First-principles data

Calculations on Me-amd* + BH2* formation from BH2N(C(CH3)(NCH3))(CH3)* on a (111)-oriented Ir surface (Me-amd: N,N'-dimethylacetamidinate) with harmonic transition-state theory on optB88-vdW//rev-vdW-DF2 (remark: the same calculation in rev-vdW-DF2 missed its lab check on barriers; a bond is so stretched that an adsorbate may be little more than its pieces; only an estimate, as no saddle converged; further bonds break past the saddle) yield a log10 of the forward rate constant in s⁻¹ at 200 °C of 6.0, a log10 of the forward rate constant in s⁻¹ at 300 °C of 7.4 and a log10 of the forward rate constant in s⁻¹ at 400 °C of 8.4.
Calculations on the reaction CH3CNHCH2* → CH3CNHCH* + H* on Ru(0001) with harmonic transition-state theory on r2SCAN+rVV10//rev-vdW-DF2 (remark: the same calculation in rev-vdW-DF2 missed its lab check on barriers) yield a log10 of the forward rate constant in s⁻¹ at 200 °C of 9.9, a log10 of the forward rate constant in s⁻¹ at 300 °C of 10.6, a log10 of the forward rate constant in s⁻¹ at 400 °C of 11.1 and a log10 of the backward rate constant in site⁻¹ s⁻¹ at 300 °C and unit coverages of 7.4.
Calculations on the reaction Mo(cyclo[C(CH2CH2)CHCHCHCH])(EtCp)* → Mo(EtCp)* + cyclo[C(CH2CH2)CHCHCHCH]* on Mo(110) with harmonic transition-state theory on optB88-vdW//rev-vdW-DF2 (remark: the same calculation in rev-vdW-DF2 missed its lab check on barriers) yield a log10 of the forward rate constant in s⁻¹ at 200 °C of 8.6, a log10 of the forward rate constant in s⁻¹ at 300 °C of 9.5, a log10 of the forward rate constant in s⁻¹ at 400 °C of 10.1 and a log10 of the backward rate constant in site⁻¹ s⁻¹ at 300 °C and unit coverages of 8.4.
Calculations on the surface reaction CH3CH(ads) + O(ads) → CH2CH(ads) + OH(ads) on Rh(211) with harmonic transition-state theory on rev-vdW-DF2 (remark: this method missed its lab check on barriers) yield a common logarithm of the rate constant of the forward reaction in s⁻¹ per site, at 200 °C and unit coverages of 3.2, a common logarithm of the rate constant of the forward reaction in s⁻¹ per site, at 300 °C and unit coverages of 4.7, a common logarithm of the rate constant of the forward reaction in s⁻¹ per site, at 400 °C and unit coverages of 5.8 and a log10 of the backward rate constant in site⁻¹ s⁻¹ at 300 °C and unit coverages of 2.1.